Computed values

We ran HSE on a near-interface oxygen vacancy in the Al2O3/Ga-terminated GaAs(001) stack (5.9 Å into the amorphous Al2O3 from interface 2, the lower cation-terminated (001) face of GaAs against Al2O3, at a site bonded to 3 Al) (remark: one site in one model; shallow levels aren't counted; includes a wider rearrangement of the stack; a lower structure may be missing) and found that its defect charge q stable over the whole GaAs bandgap is 2 e.